At the hybrid DFT (HSE06) level, Fe on Si's site in β-Si3N4 [P63/m] (charge -1, spin 5/2, about Cs symmetry, nucleus: Si with 4 N at 1.68 to 1.75 Å, 3.01 Å from the atom with the most spin, mean of 3 alike) shows a net spin on the atom (in its Voronoi cell) of 0.014 electrons, a net s spin on the atom (in its PAW sphere) of 0.001 electrons, a net p spin on the atom (in its PAW sphere) of 0.004 electrons and a net d spin on the atom (in its PAW sphere) of 0.006 electrons.

At the hybrid DFT (HSE06) level, a silicon interstitial in zinc-blende Si0.5Ge0.5 (an ordered alloy, charge -1, spin 1/2, about C1 symmetry, nucleus: Si with 4 Ge at 2.38 to 2.40 Å, 5.17 Å from the atom with the most spin, the higher in isotropic coupling's size of 2 such) (remark: the state is in doubt; probably depends on the cell's size) shows a net spin on the atom (in its Voronoi cell) of 0.011 electrons, a net s spin on the atom (in its PAW sphere) of 0.004 electrons and a net p spin on the atom (in its PAW sphere) of 0.002 electrons.

According to hybrid DFT (HSE06), aluminum at the hafnium position neighboring fluorine at the oxygen position in baddeleyite-type hafnium dioxide (charge +1, spin 1/2, on the O site with 3 Hf at a mean 2.08 Å, about C1 symmetry, nucleus: F with 2 Hf at 2.21 Å and 1 Al at 2.35 Å, part of the defect, 2.63 Å from the atom with the most spin) (remark: a lower, rearranged state exists) has a net spin on the atom (in its Voronoi cell) of 0.003 electrons and a net p spin on the atom (in its PAW sphere) of 0.003 electrons.

According to PBEsol on HSE06 geometries, arsenic in an interstitial position in elemental silicon (charge 0, spin 1/2, about Cs symmetry, nucleus: Si with 1 As at 2.27 Å and 3 Si at 2.28 to 2.37 Å, 2.27 Å from the atom with the most spin) has a net spin on the atom (in its Voronoi cell) of 0.062 electrons.

At the hybrid DFT (HSE06) level, B on Si's site next to interstitial H in 4H-SiC [P63mc] (4H polytype, charge -1, spin 1/2, on the hexagonal site of Si, about C3v symmetry, nucleus: Si with 4 C at 1.87 to 1.91 Å, 2.55 Å from the atom with the most spin, mean of 3 alike) shows a net spin on the atom (in its Voronoi cell) of 0.050 electrons, a net s spin on the atom (in its PAW sphere) of 0.003 electrons, a net p spin on the atom (in its PAW sphere) of 0.004 electrons and a net d spin on the atom (in its PAW sphere) of 0.013 electrons.

At the hybrid DFT (HSE06) level, C on O's site next to P on Si's site in alpha-quartz SiO2 [P3221] (charge +1, spin 1, about C1 symmetry, nucleus: P with 3 O at 1.53 Å and 1 C at 1.71 Å, part of the defect, 1.71 Å from the atom with the most spin) shows a net spin on the atom (in its Voronoi cell) of 0.064 electrons, a net s spin on the atom (in its PAW sphere) of -0.007 electrons, a net p spin on the atom (in its PAW sphere) of -0.006 electrons and a net d spin on the atom (in its PAW sphere) of 0.039 electrons.